Calculated properties

HISS run on Bi3SbSTe5 (space group Cm), neutral v_{Te} (site 1 of 5), 30-atom simulation cell finished: theoretical widest gap near the Fermi level = 0.526 eV, theoretical gap between filled and empty levels = 0.526 eV
SOGGA run on Np2TaRh9 (space group P-3m1) (remark: doubtful: the cell isn't fully relaxed) finished: volume = 14.9 Å³/atom